Crystal  Space group  System  Theory  Result
potarite (PdHg)  -  (101)-oriented surface  r²SCAN  workfunction 4.66 eV
MgSnI4  P2/c  (100) surface  r2SCAN+rVV10  CBM depth below vacuum (semi-local functional) 3.25 eV; ionisation energy I at the semilocal level 5.76 eV
ZrMo3  Pm-3n  -  r²SCAN  total magnetic moment per atom 0.00 μB/atom
hexagonal C1 Sc2 Se1  P6<sub>3</sub>/mmc  -  r²SCAN  ρ 4.59 g/cc; E<sub>hull</sub> (compound itself excluded from the hull) -68 meV/atom; atomisation energy per atom 5.94 eV/atom; N(E<sub>F</sub>) 0.05 per eV per atom